DFT results

NaCu₂PSe₃S [Cm] by PET-OMAD-S (machine-learned potential) → transverse speed of sound in a polycrystal 1.859 km/s, elastic Debye temperature 226.2 K
Sc₄PAsBi₂ [P2/m] by HSE06 → transverse speed of sound in a polycrystal 2.716 km/s, elastic Debye temperature 316.1 K
Nb3Mn2Fe [P4/mmm] by r²SCAN → transverse speed of sound in a polycrystal 3.164 km/s, elastic Debye temperature 434.6 K
Eu₂Rh₄AsP₃ [Amm2] by r²SCAN → transverse speed of sound in a polycrystal 2.729 km/s, elastic Debye temperature 355.4 K
Hf₄Si₃Ge [Pm] by PET-OMat-S (machine-learned potential) → transverse speed of sound in a polycrystal 2.835 km/s, elastic Debye temperature 361.3 K
Sr₂HfS₄ [Pbam] by PBEsol → transverse speed of sound in a polycrystal 2.566 km/s, elastic Debye temperature 294.4 K
Li₃AgAu₂At₆ [P31m] by PBEsol → transverse speed of sound in a polycrystal 0.795 km/s, elastic Debye temperature 81.69 K
CaVMnP₂ [I-4m2] by PBEsol → transverse speed of sound in a polycrystal 3.162 km/s, elastic Debye temperature 421.3 K
Sn₈GeSi [I-4] by MACE-MPA-0 (machine-learned potential) → transverse speed of sound in a polycrystal 1.561 km/s, elastic Debye temperature 163.8 K
ZrMn₂Ti₃Nb₃Au₃ [Cmm2] by PET-OMat-S (machine-learned potential) → transverse speed of sound in a polycrystal 2.009 km/s, elastic Debye temperature 261.0 K
NiPtPd₈Bi₂ [C2/m] by MACE-MPA-0 (machine-learned potential) → transverse speed of sound in a polycrystal 1.596 km/s, elastic Debye temperature 211.0 K
Ga₂Al₂As₃Bi [Cmm2] by r²SCAN → transverse speed of sound in a polycrystal 2.729 km/s, elastic Debye temperature 308.8 K
CdZn₂S₂Te [Imm2] by PBEsol → transverse speed of sound in a polycrystal 2.125 km/s, elastic Debye temperature 247.3 K
ZnSiO3 [P-1] by HISS → transverse speed of sound in a polycrystal 2.951 km/s, elastic Debye temperature 424.9 K
Na2HgBr3Cl [Amm2] by PET-OMAD-S+D3(BJ) (machine-learned potential) → transverse speed of sound in a polycrystal 1.445 km/s, elastic Debye temperature 161.1 K
CaGeF₄ [Amm2] by r²SCAN → transverse speed of sound in a polycrystal 2.744 km/s, elastic Debye temperature 378.6 K
Co₄P₄Se₃S [R3] by LDA+U → transverse speed of sound in a polycrystal 4.485 km/s, elastic Debye temperature 619.4 K
CaCdH₂O₂F₂ [Pm] by PBEsol → transverse speed of sound in a polycrystal 2.601 km/s, elastic Debye temperature 383.6 K
Hf₆Al₃C₂N [C2/m] by PET-OMat-S (machine-learned potential) → transverse speed of sound in a polycrystal 2.870 km/s, elastic Debye temperature 373.0 K
ScSbO₄ [Cmmm] by PBEsol → transverse speed of sound in a polycrystal 4.156 km/s, elastic Debye temperature 604.3 K
NaScCdH₆ [P-6] by PBEsol → transverse speed of sound in a polycrystal 2.648 km/s, elastic Debye temperature 411.5 K
Au₂ZnSiSe₂S₂ [C2] by HSE06 (remark: doubtful: it relaxed to a cell whose proportions differ from the given one's by over 8%) → transverse speed of sound in a polycrystal 1.631 km/s, elastic Debye temperature 189.6 K
RbKCl2F2 [Cmcm] by PET-MAD-S 1.6 (machine-learned potential) → transverse speed of sound in a polycrystal 1.766 km/s, elastic Debye temperature 206.4 K
Nb6V4CrFe [C2/m] by PET-OMat-S (machine-learned potential) → transverse speed of sound in a polycrystal 1.684 km/s, elastic Debye temperature 229.1 K
Cd₄As₅P₃ [P2] by PBEsol → transverse speed of sound in a polycrystal 2.069 km/s, elastic Debye temperature 239.9 K
Ca₄P₂IBr [P2/m] by PBEsol+SOC → transverse speed of sound in a polycrystal 2.657 km/s, elastic Debye temperature 291.0 K
Mg₃BiI₃ [Pm] by r²SCAN → transverse speed of sound in a polycrystal 1.256 km/s, elastic Debye temperature 121.3 K
LaBiV2O8 [I-4m2] by PBEsol → transverse speed of sound in a polycrystal 2.510 km/s, elastic Debye temperature 344.5 K
Eu₃Bi₂ [P-3m1] by PBEsol → transverse speed of sound in a polycrystal 1.345 km/s, elastic Debye temperature 136.0 K
Ca₄Mg₂Te₅S [C2/m] by PBEsol → transverse speed of sound in a polycrystal 2.511 km/s, elastic Debye temperature 273.1 K
Cd2SnPbBi4 [I-4] by PET-OMAD-S (machine-learned potential) → transverse speed of sound in a polycrystal 1.107 km/s, elastic Debye temperature 110.4 K
CaMg₂Te₃ [Immm] by PBEsol → transverse speed of sound in a polycrystal 2.425 km/s, elastic Debye temperature 265.0 K